With r2SCAN shifted to the HSE06 gap, we obtain for MgAl₂SnO₆ (magnesium aluminum tin oxide) (R3) a zero-frequency electronic refractive index of 1.80, an ε_∞ of 3.23, a 589 nm refractive index of 1.82, an optical anisotropy Δn in the long-wavelength limit of 0.035, an optical anisotropy Δn (589 nm) of 0.037 and an Abbe number of 55.